DFT results

r2SCAN run on ErAu4 (I4/m) finished: optical reflectivity R at 450 nm = 56 %, optical reflectivity R at 550 nm = 59 %, optical reflectivity R at 633 nm = 60 %, optical reflectivity R at 650 nm = 61 %